[r²SCAN] amorphous S53Ge47 (remark: a learned potential made the glass): static dielectric constant = 17.389
[r2SCAN+rVV10] amorphous Sb38As20Te42 (remark: a learned potential made the glass): specific heat capacity in the harmonic approximation at 100 K = 0.177 J g⁻¹ K⁻¹, specific heat capacity in the harmonic approximation at 150 K = 0.197 J g⁻¹ K⁻¹, specific heat capacity in the harmonic approximation at 200 K = 0.205 J g⁻¹ K⁻¹, specific heat capacity in the harmonic approximation at 250 K = 0.209 J g⁻¹ K⁻¹, specific heat capacity in the harmonic approximation at 300 K = 0.211 J g⁻¹ K⁻¹, specific heat capacity in the harmonic approximation at 400 K = 0.214 J g⁻¹ K⁻¹
[r²SCAN] amorphous Ni56Ir28P16 (remark: a learned potential made the glass): specific heat capacity in the harmonic approximation at 500 K = 0.264 J g⁻¹ K⁻¹, specific heat capacity in the harmonic approximation at 600 K = 0.266 J g⁻¹ K⁻¹
[HSE06] amorphous Ga0.4O0.6, P substitutional on O (remark: this method missed its lab check; a learned potential made the glass; often inside a band): std. dev. over sites, vertical level vs. VBM, 0 → -1 = 0.34 eV
[r2SCAN with HSE06's shift] amorphous Ge43Se40Si17 (remark: a learned potential made the glass): refractive index at 1550 nm = 3.626
[r2SCAN+rVV10] amorphous ZrO2-TiO2 (44 mol% TiO2, balance ZrO2) (remark: a learned potential made the glass): specific heat capacity in the harmonic approximation at 100 K = 0.193 J g⁻¹ K⁻¹, specific heat capacity in the harmonic approximation at 150 K = 0.314 J g⁻¹ K⁻¹, specific heat capacity in the harmonic approximation at 200 K = 0.410 J g⁻¹ K⁻¹, specific heat capacity in the harmonic approximation at 250 K = 0.481 J g⁻¹ K⁻¹, specific heat capacity in the harmonic approximation at 300 K = 0.533 J g⁻¹ K⁻¹, specific heat capacity in the harmonic approximation at 400 K = 0.599 J g⁻¹ K⁻¹
[a learned potential] amorphous La2O3-doped SiO2 (4.2 mol% La2O3): mass density = 2.497 g/cm³, total atom concentration = 65.123 atoms/nm³, average cation coordination = 4.153
[r2SCAN+rVV10] amorphous Zn41In38Sn21 oxide (remark: a learned potential made the glass): mass density = 6.495 g/cm³, modulus of elasticity in tension = 107.138 GPa, average cation CN = 5.163, bond length averaged over all bonds = 2.081 Å, energy of formation ΔEf = -1.700 eV per atom
[r2SCAN+rVV10] amorphous Al0.5Si0.5O0.97N0.52 (remark: a learned potential made the glass): high-frequency dielectric constant ε∞ = 3.10, static dielectric constant = 7.93
[r2SCAN with HSE06's shift] amorphous Ta2O5-HfO2-La2O3-WO3 (36.9 mol% HfO2, 15.4 mol% La2O3 and 9.2 mol% WO3, balance Ta2O5) (remark: a learned potential made the glass): computed Tauc-plot optical bandgap = 4.677 eV, refractive index at 633 nm = 2.066
[r2SCAN+rVV10] amorphous Ge0.3P0.1Se0.2S0.4 (remark: a learned potential made the glass; its conductivities tend to be high): k_min(300 K) in the Cahill-Pohl model = 0.39 W/mK, Cahill–Pohl κ_min in the high-temperature limit = 0.40 W/mK, P-wave velocity VP = 2.98 km/s, transverse speed of sound = 1.69 km/s
[HSE06] amorphous Si0.87Sc0.13O1.34N0.4 (remark: a learned potential made the glass): computed gap with tail states = 4.450 eV
[r2SCAN+rVV10] amorphous Sb38Se33Ge29 (remark: a learned potential made the glass; this method failed its lab check; its conductivities tend to be low): vibrational thermal conductivity at 100 K in the Allen–Feldman model = 0.153 W/mK, vibrational thermal conductivity at 150 K in the Allen–Feldman model = 0.160 W/mK, vibrational thermal conductivity at 200 K in the Allen–Feldman model = 0.164 W/mK, vibrational thermal conductivity at 250 K in the Allen–Feldman model = 0.165 W/mK, vibrational thermal conductivity at 400 K in the Allen–Feldman model = 0.167 W/mK, vibrational thermal conductivity at 500 K in the Allen–Feldman model = 0.167 W/mK
[r2SCAN+rVV10] amorphous HfO2-Al2O3-SiO2 (28.2 mol% SiO2 and 17.6 mol% Al2O3, balance HfO2) (remark: a learned potential made the glass): k_min(300 K) in the Cahill-Pohl model = 1.0 W/mK, Cahill–Pohl κ_min in the high-temperature limit = 1.2 W/mK, P-wave velocity VP = 5.28 km/s, transverse speed of sound = 2.86 km/s
[r2SCAN with HSE06's shift] amorphous Ge42S38As20 (remark: a learned potential made the glass; this method failed a lab check: Tauc gap, between like materials): computed Tauc-plot optical bandgap = 0.960 eV
[r2SCAN+rVV10] amorphous Zr0.58Hf0.42O2 (remark: a learned potential made the glass; this method failed its lab check; its conductivities tend to be low): κAF at 300 K = 0.939 W/mK, thermal diffusivity a (T = 300 K) = 0.368 mm²/s